DFT results

Mg<sub>6</sub>YSc<sub>3</sub>Co<sub>4</sub> in Cm, No. 8 / HSE06 / V/N 19.6 Å3/atom
Sn<sub>4</sub>PtS<sub>3</sub>Se<sub>7</sub> in Cm, No. 8 / HSE06 / calculated E<sub>g</sub> 1.51 eV
CuSiO3 in Pmma, Te substituting for Cu, 1 in 8 / r²SCAN+rVV10 (remark: not the ground state) / net spin magnetic moment per cell 5 μB / highest spin magnetic moment among all atomic sites 0.612 μB
Co<sub>4</sub>NiCu<sub>2</sub> (11-20) in R3m, No. 160, 3.7 Å film / r²SCAN / E<sub>surf</sub> 2.32 J m⁻²
NaNiO<sub>6</sub>I (11-20) in P312, No. 149, 9.9 Å film / GGA-PBEsol / net magnetic moment μ 0.11 μ_B/atom
WMoSe2Te2, neutral Te vacancy in a sheet, 36-atom cell, from the pure elements / TM (remark: doubtful: it includes the strain energy of another functional's geometry) / ΔE<sub>f</sub> 2.63 eV
Y<sub>2</sub>RhPd in P4/mmm, No. 123 / PBEsol+DMFT / largest long-lived d-shell local moment in the paramagnetic state 0.057 μB / largest instantaneous d-shell magnetic moment 1.186 μB
Y4C2Te in R-3m / HSE06 (remark: doubtful: it includes the strain energy of another functional's geometry) / E<sub>form</sub> -0.76 eV/atom
Li<sub>4</sub>Nb<sub>4</sub>SO<sub>7</sub> in Cm, No. 8 / GGA-PBEsol / m<sub>h</sub>* (harmonic average over directions) 0.688 m_0 / LiNbO<sub>2</sub>–LiNbS<sub>2</sub> mixing energy (P63/mmc endmembers as reference) 65.82 meV/atom
Ba<sub>3</sub>Sr<sub>3</sub>ZrO<sub>8</sub> in C2/m, No. 12 / r²SCAN / incompressibility 85 GPa
Al6C3N2 in R-3m, As substituting for Al (next to 3 C), 1 in 18 / r²SCAN / substitutional energy 3.98 eV
YSc<sub>4</sub>AlN<sub>6</sub> (100) in C2/m, No. 12, 9.5 Å film / HISS (remark: doubtful: the cell's symmetry or starting geometry may have kept it from a lower structure) / calculated E<sub>g</sub> 2.13 eV
Bi3PS3 in P21/m, (010) surface, 4.1 Å film / PBEsol+D3(BJ) / E<sub>vac</sub> − E<sub>CBM</sub> 4.22 eV
ScTiCu4Al2 in P4/mmm / GGA-PBEsol / DOS near E<sub>F</sub> (about ±0.4 eV) 0.324 states/eV per atom
CrAg<sub>8</sub> in I4/mmm, No. 139, neutral Ag-site vacancy (next to 11 Ag and 1 Cr), 27-atom cell / LDA / DOS near E<sub>F</sub> (about ±0.4 eV) 0.327 states/eV per atom / net spin magnetic moment per cell 13.38 μB / highest spin magnetic moment among all atomic sites 4.181 μB
Rh2CoSb in I4/mmm, (100) surface, 7.9 Å film / HSE06 / calculated E<sub>g</sub> 0.00 eV
Rh<sub>2</sub>CoAl in Fm-3m, No. 225 / r²SCAN / V/N 13.0 Å3/atom
Mo<sub>3</sub>CrC<sub>4</sub> (100) in Imm2, No. 44, 7.1 Å film / BLYP (remark: doubtful: it includes the strain energy of another functional's geometry) / E<sub>surf</sub> 2.75 J m⁻²
LaNiGeN in P4/nmm, No. 129 / MACE-MPA-0 (machine-learned potential) / polycrystalline shear modulus in the Voigt-Reuss-Hill approximation 43.36 GPa / Hill-averaged Young's modulus 112.7 GPa / stiffness matrix element C11 143.4 GPa / stiffness matrix element C12 50.53 GPa / stiffness matrix element C13 79.27 GPa / stiffness matrix element C33 143.2 GPa
FeSbSe in P21/c, (010) surface, 9.0 Å film / r²SCAN+rVV10 / WF 4.75 eV
BaRuPtO<sub>6</sub> in P312, No. 149, neutral native O interstitial, 27-atom cell, from the pure elements / SevenNet-l3i5 (machine-learned potential) / ΔE<sub>f</sub> 0.84 eV
CaNiAgGe (101) in P4/nmm, No. 129, 11.0 Å film / HSE06 / DOS near E<sub>F</sub> (about ±0.2 eV) 0.338 states/eV per atom
hexagonal LaBr3 in P63/m, O substituting for Br, 8.33% O / GGA-PBEsol (remark: doubtful: the cells may differ in a second way, such as a distortion that only some of them made, so their differences needn't come from the stated change) / mean dopant–neighbour distance over the 11 closest atoms 3.625 Å / relative change in volume per atom 41.18 %
Au<sub>4</sub>GeSb<sub>3</sub> in Pm-3m, No. 221 / r²SCAN / a 5.634 Å